At the r²SCAN level, Sr2YRh4Sb3 in P-4m2 shows an absorption cross section per unit volume of a small sphere in water from 400 to 700 nm of 17 μm²/μm³ and an absorption cross section per unit volume of a small sphere in water from 700 to 1350 nm of 7.4 μm²/μm³.
According to r²SCAN, Al4AuNi in #123 has an absorption cross section per unit volume of a small sphere in water from 400 to 700 nm of 23 μm²/μm³ and an absorption cross section per unit volume of a small sphere in water from 700 to 1350 nm of 2.4 μm²/μm³.
According to r²SCAN, SnRhNiMn in #119 has an absorption cross section per unit volume of a small sphere in water from 400 to 700 nm of 18 μm²/μm³ and an absorption cross section per unit volume of a small sphere in water from 700 to 1350 nm of 8.1 μm²/μm³.
At the r²SCAN level, Sn4Ag4Dy3 in #71 shows an absorption cross section per unit volume of a small sphere in water from 400 to 700 nm of 11 μm²/μm³ and an absorption cross section per unit volume of a small sphere in water from 700 to 1350 nm of 5.0 μm²/μm³.
At the r²SCAN level, ZrScS2 in #160 shows an absorption cross section per unit volume of a small sphere in water from 400 to 700 nm of 31 μm²/μm³ and an absorption cross section per unit volume of a small sphere in water from 700 to 1350 nm of 5.6 μm²/μm³.
At the r²SCAN level, Zr2C in #164 shows an absorption cross section per unit volume of a small sphere in water from 400 to 700 nm of 15 μm²/μm³ and an absorption cross section per unit volume of a small sphere in water from 700 to 1350 nm of 6.6 μm²/μm³.
At the r²SCAN level, CoThSi3 in #107 shows an absorption cross section per unit volume of a small sphere in water from 400 to 700 nm of 10 μm²/μm³ and an absorption cross section per unit volume of a small sphere in water from 700 to 1350 nm of 4.0 μm²/μm³.
At the r²SCAN level, In4Ag5 in #2 shows an absorption cross section per unit volume of a small sphere in water from 400 to 700 nm of 11 μm²/μm³ and an absorption cross section per unit volume of a small sphere in water from 700 to 1350 nm of 1.9 μm²/μm³.
At the r²SCAN level, Al5Ru6Mo in #65 shows an absorption cross section per unit volume of a small sphere in water from 400 to 700 nm of 9.2 μm²/μm³ and an absorption cross section per unit volume of a small sphere in water from 700 to 1350 nm of 7.2 μm²/μm³.
At the r²SCAN level, In2Cu5Ca in #71 shows an absorption cross section per unit volume of a small sphere in water from 400 to 700 nm of 25 μm²/μm³ and an absorption cross section per unit volume of a small sphere in water from 700 to 1350 nm of 2.4 μm²/μm³.
According to r²SCAN, Al3Rh4Zr in #166 has an absorption cross section per unit volume of a small sphere in water from 400 to 700 nm of 14 μm²/μm³ and an absorption cross section per unit volume of a small sphere in water from 700 to 1350 nm of 6.3 μm²/μm³.
At the r2SCAN+U level, FeNi2O4 in #227 shows an absorption cross section per unit volume of a small sphere in water from 400 to 700 nm of 10 μm²/μm³ and an absorption cross section per unit volume of a small sphere in water from 700 to 1350 nm of 15 μm²/μm³.